compound  symmetry  functional  remark  magnetic moment per atom [μB per atom]  measured
HfSe6Zr2  No. 164  rev-vdW-DF2  -  0.00  -
Al4Au3Si2Th2  No. 65  r²SCAN  -  0.00  -
Fe3Rh  No. 123  r²SCAN  -  2.41  Fe0.75Rh0.25 (alloy): saturation moment per atom = 2.39 μB (0 K)
HgLu2O4  No. 164  r²SCAN  -  0.00  -
AuMg2Sr  No. 63  r²SCAN  -  0.00  -
InS2Zr  No. 164  r²SCAN  -  0.00  -
zinc-blende CoO  F-43m  r2SCAN+U+rVV10  -  0.00  -
BiSb2Se4  No. 63  r2SCAN+rVV10  -  0.00  -
L12 Rh3Ta  No. 221  r²SCAN  -  0.00  -
Pd3S4  No. 227  r²SCAN  -  0.00  -
Tm2AlS  Cmcm  HSE06  4f moments left out  0.00  -
NaLiCrO4  Cmcm  r2SCAN+U  -  0.00  -